Compound  Space group  Case  Theory  Remark  Result
the gas-phase ligand exchange GaF3 + Si(CH3)3(N(CH3)2) → Ga(N(CH3)2)F2 + SiF(CH3)3  -  -  transition-state theory with Eckart tunneling on r2SCAN-D4//ωB97X-D3(BJ)  not checked against measurements; overstated, as the saddle lies below the reactants  log₁₀ of the second-order rate constant (cm³ molecule⁻¹ s⁻¹) in the infinite-pressure limit at 100 °C -9.5; log₁₀ of the second-order rate constant (cm³ molecule⁻¹ s⁻¹) in the infinite-pressure limit at 200 °C -9.5; log₁₀ of the second-order rate constant (cm³ molecule⁻¹ s⁻¹) in the infinite-pressure limit at 300 °C -9.8; log₁₀ of the second-order rate constant (cm³ molecule⁻¹ s⁻¹) in the infinite-pressure limit at 400 °C -10.5
tetragonal SrTiO3(001) with a SrO top layer, originally bare, after O-to-F substitution of 5.0 O per nm² at 2 F per replaced O  -  in-plane supercell area: 1.21 nm2  r2SCAN+rVV10  a rebuilt layer, which a real surface needn't reach; from a provisional projection  initial mean ICOHP of intact Sr–O backbonds, surface Sr later bonded to 4 added F -0.59 eV; mean ICOHP per intact Sr–O back bond in the modified surface, surface Sr carrying 4 added F -0.54 eV
gas-phase dissociative ionization e⁻ + HfF4(NCMe) → HfF4⁺ + MeCN + 2 e⁻  -  NCMe: acetonitrile  CCSD(T)//ωB97X-D3(BJ)  not checked against measurements  0 K thermochemical limit for the reaction 15.15 eV
InGaZnO4 (amorphous)  -  reaction In-O + HCl → In-Cl + H-O of one molecule with one In-O bond, one 2.09 Å bond taken as typical, In (attacked, 5 O neighbours) and O (leaving, 1 Ga, 1 Zn and 1 In neighbours at 102° and 137° to the bond)  PBE0-D3(BJ) on r2SCAN+rVV10 geometries  the same calculation in r2SCAN+rVV10 missed its lab check on reaction energies; a learned potential made the glass; other bonds change too; the search is unsure in glasses with a metal; the molecule falls apart with no barrier; the attacked bond doesn't fully break  reaction energy relative to the gas-phase molecule and the pristine glass (negative = exothermic) 0.78 eV
Mn adatom on Rh(110)  -  -  DFT-PBEsol  -  d(ad–Rh), shortest, most stable site 2.46 Å; adsorption height at the most stable site, measured from the clean surface's topmost atom 1.20 Å; Bader charge at the most stable site 0.61 e; absolute value of the Hirshfeld-projected spin moment on the adatom, most stable site 3.97 μB
wurtzite GaN  P63mc  interstitial P, neutral, 1 unpaired electron, 1e20 defects/cm³, averaged over directions  r2SCAN + T-matrix and Boltzmann transport  this method missed its lab check; leaves out scattering by the defect's spin or reorientation  κ_L (300 K, boundary MFP 20 nm) 14.7 W m⁻¹ K⁻¹; κ_L (300 K, boundary MFP 100 nm) 30.1 W m⁻¹ K⁻¹; κ_L (300 K, boundary MFP 1000 nm) 54.5 W m⁻¹ K⁻¹
Al5W  P6_322  Al-site vacancy next to the N interstitial, Al vacancy on the 2d site  r2SCAN + defect scattering theory  not checked against measurements; only the initial slope, as a whole at.% may add far less; probably only metastable against splitting into two defects  orientationally averaged specific residual resistivity (dilute limit) 56.2 μΩ cm per at.%; dilute-limit defect resistivity per at.% for current along a 51.3 μΩ cm per at.%; out-of-plane (c-axis) residual resistivity per at.%, dilute limit 66.1 μΩ cm per at.%
amorphous In-Ga-Zn-O (In:Ga:Zn = 10:1:1)  -  O atom (neighbours In at 2.06 Å (which has 5 O), In at 2.10 Å (5 O), In at 2.17 Å (5 O); 2.54 Å from the defect) at an O vacancy (charge 0; the missing O was bonded to 3 In and 1 Ga; nearest metals Ga at 1.5 Å, In at 2.2 Å, In at 2.2 Å, In at 2.8 Å and In at 3.6 Å)  r2SCAN with a full core hole  such values missed their lab check; a learned potential made the glass; the structure isn't a minimum in HSE06; includes a lasting rearrangement of the glass  E_onset(with defect) − E_onset(without defect) for the same atom's O K-edge absorption -0.05 eV; shift in the center of gravity of the O K-edge absorption relative to the same atom without the defect -0.24 eV
a single Y adatom on graphene  -  -  transition-state theory on rev-vdW-DF2  the same calculation in r2SCAN+rVV10 missed its lab check on barriers; assumes that the spin changes freely along the path; the prefactor is assumed, and may be tenfold off  hopping rate per path in the easiest direction at 25 °C 3e+08 s⁻¹; hopping rate per path in the easiest direction at 100 °C 2.8e+09 s⁻¹; hopping rate per path in the easiest direction at 250 °C 3.8e+10 s⁻¹; hopping rate per path in the easiest direction at 400 °C 1.7e+11 s⁻¹
amorphous In-Ga-Zn-O (In:Ga:Zn = 2:1:3)  -  O atom (bonded to 1 In and 3 Zn at 1.93 to 2.17 Å), no defects, quench #4  LAK on r2SCAN geometries  such values missed their lab check; a learned potential made the glass  ¹⁷O quadrupole coupling constant (C_Q) -1.15 MHz
an extra C atom in amorphous Ru37Ta37N26  -  in one cell, at the highest saddle of the easiest endless path, with nearby atoms Ru 1.85, Ru 1.87, Ta 2.30, Ta 2.50, Ta 2.51 Å away  DFT (r2SCAN)  a learned potential made the glass  imaginary vibrational wavenumber of the carbon atom in a frozen host matrix, lowest of three modes 100 1/cm; intermediate of the three vibrational eigenfrequencies of the C atom in a static host 393 1/cm; frequency of the highest of three localized C vibrations with the host held fixed 928 1/cm
bare Mo(110)  -  ordered monolayer of C6H6O (R-OH → RO* + ½ H2, R = phenyl)  optB88-vdW on rev-vdW-DF2 geometries  this kind of calculation missed its lab check; at one density or more, a ring has leant over, and binds through its carbons  optimal packing density among 3.58, 4.09 and 4.77 (lowest energy per molecule) 4.77 molecules/nm²